DFT results

## hydroxylated α-cristobalite SiO2(101) (single silanols, 4.9 OH/nm²), Sb atom (in Br2Sb; bonded to 2 Br, and to O of the surface) of the adsorbed product of the step O-H* + SbBr3 → O-SbBr2* + HBr, coverage 0.61 per nm²
r2SCAN ΔSCF on r2SCAN+rVV10 geometries results
remark: not checked against measurements; the product may have lower forms
initial-state part of BE(Sb 3d5/2) − BE(3d5/2 of Sb bonded to 3 Br in SbBr3 gas): -0.26 eV